Within r²SCAN, PtCo₄Pd (P2/m, #10) is found to have a computed E_gap of 0.00 eV.
Within N12, Pt2Te3S (P-3m1) is found to have a computed E_gap of 0.00 eV.
As measured, unstrained LiTaO3 (R3c) has a band gap of 4.7 eV. ferroelectric LiTaO3 (R3c) (-1.6% biaxial strain in the (10-10) plane) was studied in HSE, where its computed E_gap equals 5.45 eV.
Within HSE, Sc₆Sn₂SiTe₃ (C2/m, #12) is found to have a computed E_gap of 0.00 eV.
Within GGA-PBEsol, In₂Al₃P₄As (Imm2, #44) is found to have a computed E_gap of 1.36 eV.
gamma-TiCu (P4/nmm, #129) (under +4.5% shear between [100] and [001]) was studied in r²SCAN, where its computed E_gap equals 0.00 eV.
Within PBEsol0, HfSn2S4Se2 (Cm) (+2.4% biaxial strain in the (001) plane, other dimensions held) is found to have a computed E_gap of 1.79 eV.
In experiments on ThO2 (Fm-3m), the optical gap is 6.0 eV (approximate value). Within SCAN, fluorite ThO₂ is found to have a computed E_gap of 4.87 eV.
Within HSE06+D3(BJ), Al₂Ge (P3̄m1, #164) is found to have a computed E_gap of 0.00 eV.
WZnAl2 (I-4m2) (+2% biaxial strain in the (001) plane) was studied in GGA-PBEsol, where its computed E_gap equals 0.00 eV.
NaCuHgSiSSe₃ (P1, #1) was studied in PBEsol0, where its computed E_gap equals 2.14 eV.
SnPb₂O₄ (P1, #1) (biaxially strained by +4.5% in the (001) plane) was studied in PBE0, where its computed E_gap equals 3.29 eV.
Within PBEsol+DMFT, NaYRuH6 (F-43m) (-1.6% biaxial strain in the (111) plane) is found to have a computed E_gap of 2.69 eV.
Within MS2, Pd₃SeS₅ (R3, #146) is found to have a computed E_gap of 0.00 eV.
MgCdSnS₃ (P3m1, #156) was studied in HSE, where its computed E_gap equals 1.24 eV.
Within EV93, Rb₃LaBr₆ (C2/m, #12) (at the lattice parameters of Rb₃LaCl₆) is found to have a computed E_gap of 4.35 eV.
Ag₂Sc₂S₃Se (C2, #5) (biaxially strained by +2% in the (001) plane) was studied in PBEsol0, where its computed E_gap equals 3.34 eV.
CuGaBr₄ (I4̄, #82) (at the lattice parameters of CuAlBr₄) was studied in HSE, where its computed E_gap equals 3.41 eV.
Rb₂PdS₂ (Immm, #71) (+1% strain along the [100] axis, no transverse cell relaxation) was studied in WC, where its computed E_gap equals 0.99 eV.
IrAgCuGa (F-43m) (on the lattice of IrPdCuGa) was studied in HSEsol+SOC, where its computed E_gap equals 0.00 eV.
Within r²SCAN, Pb3GeSSe3 (Cm) is found to have a computed E_gap of 0.83 eV.
Within r2SCAN+rVV10, ZnWF6 (R-3) is found to have a computed E_gap of 0.00 eV.
Within evGW0@PBEsol, Al₃Sb₂As (Cm, #8) is found to have a computed E_gap of 1.38 eV.
Within HSE12s, SrCu₄Sb₂ (R3̄m, #166) is found to have a computed E_gap of 0.00 eV.